DFT results

Within PBEsol, Zn2AlBiO6 in R3 is found to have a VRH shear modulus G of 77.51 GPa, an aggregate Young's modulus Y (VRH) of 203.2 GPa, an elastic modulus C11 of 316.3 GPa, an elastic modulus C12 of 144.5 GPa and an elastic modulus C13 of 113.6 GPa.

Within MACE-MPA-0 (machine-learned potential), orthorhombic TaNb2V2Mo in Cmmm, #65 is found to have a VRH shear modulus G of 49.78 GPa, an aggregate Young's modulus Y (VRH) of 137.8 GPa, a νH of 0.384, an isotropic aggregate VP of 5.244 km s⁻¹, a transverse wave speed cT in a polycrystalline solid of 2.276 km s⁻¹ and an elastic-constant Debye temperature TD of 302.1 K.

Within PET-OMAD-S (machine-learned potential), orthorhombic TaMoPt2 in Cmmm, #65 is found to have a VRH shear modulus G of 146.3 GPa, an aggregate Young's modulus Y (VRH) of 373.6 GPa, a νH of 0.277, an isotropic aggregate VP of 5.121 km s⁻¹, a transverse wave speed cT in a polycrystalline solid of 2.844 km s⁻¹ and an elastic-constant Debye temperature TD of 379.8 K.

rhombohedral Rb3LuCl6 in R-3, #148 was studied in WC, where its VRH shear modulus G equals 3.04 GPa, its aggregate Young's modulus Y (VRH) equals 8.56 GPa, its elastic modulus C11 equals 28.67 GPa, its elastic modulus C12 equals 16.95 GPa and its elastic modulus C13 equals 9.59 GPa.

tetragonal LiNaAg2I4 in I-42m, #121 was studied in PET-MAD-S 1.6 (machine-learned potential), where its VRH shear modulus G equals 3.57 GPa, its aggregate Young's modulus Y (VRH) equals 10.07 GPa, its elastic modulus C11 equals 22.70 GPa, its elastic modulus C12 equals 18.15 GPa, its elastic modulus C13 equals 17.44 GPa and its elastic modulus C33 equals 19.43 GPa.

Within r2SCAN, cubic Lu4Pd3PtBi4 in P-43m, #215 is found to have a VRH shear modulus G of 42.43 GPa, an aggregate Young's modulus Y (VRH) of 110.5 GPa, an elastic modulus C11 of 143.6 GPa, an elastic modulus C12 of 68.25 GPa, an elastic modulus C44 of 45.96 GPa and a νH of 0.303.

Be2Zn3Se3TeS in Cm was studied in PET-OMat-S (machine-learned potential), where its VRH shear modulus G equals 34.30 GPa, its aggregate Young's modulus Y (VRH) equals 86.57 GPa, its νH equals 0.262, its isotropic aggregate VP equals 4.730 km s⁻¹, its transverse wave speed cT in a polycrystalline solid equals 2.686 km s⁻¹ and its elastic-constant Debye temperature TD equals 320.6 K.

Sn5CdS6 in C2/m was studied in PBEsol, where its VRH shear modulus G equals 25.61 GPa, its aggregate Young's modulus Y (VRH) equals 67.15 GPa, its νH equals 0.311, its isotropic aggregate VP equals 4.173 km s⁻¹, its transverse wave speed cT in a polycrystalline solid equals 2.184 km s⁻¹ and its elastic-constant Debye temperature TD equals 255.2 K.